| Crystal | Space group | Case | Method | Remark | Result |
|---|---|---|---|---|---|
| Si<sub>2</sub>W | #139 | Fe<sub>Si</sub>, rich limits from the elemental reference phases or the onset of spontaneous vacancy formation, neglecting secondary compound phases | optB86b-vdW on r2SCAN geometries | not checked against measurements; may not be converged with the cell's size | dissolution energy of Fe from bulk Fe (W-rich) 1.24 eV; dissolution energy of Fe from bulk Fe (Si-rich) 1.70 eV |
| Al<sub>2</sub>Pt | #225 | Br bound to the Pt vacancy, Pt vacancy creation plus Br insertion beside 8 Al, chemical potentials set by Br<sub>2</sub> gas and pure platinum | PBEsol on rescaled r2SCAN geometries | not checked against measurements | solution energy without ZPE correction 2.25 eV; solution energy including r2SCAN zero-point energy 2.26 eV |
| Si<sub>2</sub>Zr | #63 | Pd<sub>i</sub> | r2SCAN | not checked against measurements | E<sub>sol</sub>(Pd) vs. bulk Pd -0.23 eV |
| Si<sub>3</sub>Ti<sub>5</sub> | #193 | Nb<sub>Si</sub> | PBEsol on r2SCAN geometries | not checked against measurements | solution energy of Nb relative to bulk Nb and bulk Si 3.62 eV |
| N<sub>3</sub>Ta<sub>4</sub> | #139 | Rh<sub>i</sub>, ordered-vacancy NaCl-type structure | r2SCAN | not checked against measurements; the ideal crystal is unstable in this method | E<sub>sol</sub>(Rh) vs. bulk Rh 4.66 eV |
| B<sub>2</sub>Ta | #191 | Ni<sub>Ta</sub> | r2SCAN | not checked against measurements; the ideal crystal is unstable in this method | solution energy of Ni relative to bulk Ni and bulk Ta 1.11 eV |
| an extra Cr atom in hydrogenated amorphous silicon nitride (SiN:H) with 20% H | - | charge 0, mean over cells' lowest sites | PBEsol on r2SCAN geometries | not checked against measurements; the glass is a bond-switching model; the guest binds to a flaw of the glass in some cells | E<sub>sol</sub> vs. bulk Cr 1.59 eV; E<sub>sol</sub> (ref. free Cr atom) -3.15 eV |
| CHf | #225 | Ca<sub>Hf</sub> | PBEsol on r2SCAN geometries | not checked against measurements | solution energy of Ca relative to bulk Ca and bulk Hf 4.53 eV |